| Compound | Symmetry | Case | Theory | Remark | Surface energy [J/m²] | measured |
|---|---|---|---|---|---|---|
| monoclinic Bi2In2Ba2P (010) surface | #12 | 10.8 Å film | HISS | doubtful: it includes the strain energy of another functional's geometry | 0.6 | - |
| body-centered cubic vanadium (111) surface | - | 16.2 Å film | r2SCAN+D3(BJ) | - | 3.6 | V (bcc, Im-3m): mean surface energy 2.5 J/m² |